- ZnAlSbTe (Pmn2<sub>1</sub>): HSE06 with spin-orbit coupling HSE06 lowest direct band gap minus fundamental band gap, both including spin–orbit coupling 0.04 eV
- Ba<sub>4</sub>Ac<sub>2</sub>GeTe<sub>5</sub> (P-3m1): HSE06 with spin-orbit coupling HSE06 lowest direct band gap minus fundamental band gap, both including spin–orbit coupling 0.00 eV
- PbAu2Br4 (P-1): HSE06 with spin-orbit coupling HSE06 lowest direct band gap minus fundamental band gap, both including spin–orbit coupling 0.08 eV
- AcTaO<sub>4</sub> (I4<sub>1</sub>/a): HSE06 with spin-orbit coupling HSE06 lowest direct band gap minus fundamental band gap, both including spin–orbit coupling 0.02 eV
- Ca<sub>2</sub>AuSb (Fm-3m): HSE06 with spin-orbit coupling HSE06 lowest direct band gap minus fundamental band gap, both including spin–orbit coupling 0.00 eV
- Ra<sub>2</sub>AcBiO<sub>6</sub> (R-3): HSE06 with spin-orbit coupling HSE06 lowest direct band gap minus fundamental band gap, both including spin–orbit coupling 0.83 eV
- Ag<sub>2</sub>PdBr<sub>6</sub> (C2/m): HSE06 with spin-orbit coupling HSE06 lowest direct band gap minus fundamental band gap, both including spin–orbit coupling 0.50 eV
- Cs<sub>3</sub>Cu<sub>3</sub>Sb<sub>2</sub> (R-3m): HSE06 with spin-orbit coupling HSE06 lowest direct band gap minus fundamental band gap, both including spin–orbit coupling 0.01 eV